Calculated properties

r2SCAN+U predicts that rhombohedral In3WO6 (No. 148) has an elastic shear modulus of 59 GPa and a Young's modulus of 161 GPa.